Computed values

V_O near the Al2O3/InAs(001) interface (In-terminated InAs), 1.8 Å into the amorphous Al2O3 from interface 2, the lower cation-terminated (001) face of InAs against Al2O3, at a site bonded to 3 Al
functional: r2SCAN
remark: one site in one model; one charge is only metastable; the defect moves or rebonds away from this site; not converged with the cell's size; a lower structure may be missing; the same calculation in HSE06 missed its lab check
E(+2/0) − EV, with EV of InAs: 2.29 eV

H2O on F-precovered Ir(211) (12.8 F/nm²), supercell area of 1.09 nm²
functional: RPBE//rev-vdW-DF2
remark: the same calculation in rev-vdW-DF2 missed its lab check on clean surfaces; the layer rearranges into a higher form than its reference, and a lower one may exist
energy of adsorption (negative = exothermic): -0.91 eV
E_ads − E_ads(clean surface), positive if weaker: -0.62 eV